{"compound": "originally bare monoclinic HfO2(-111) to which HF has been added at 0.8 per nm²", "system": "recoil ejection of F from the surface, outward normal impulse on the fluorine atom, bound to the surface via 2 hafnium neighbors and recessed 0.81 Å from the highest atom, recoil energy 8.47 eV, one trajectory in a 1.31 nm² cell at 0 K", "method": "r²SCAN molecular dynamics", "remark": "the fragment may still share charge with the slab where its flight was stopped", "displacement of F along the outward surface normal after 54.76 fs [Å]": 3.56}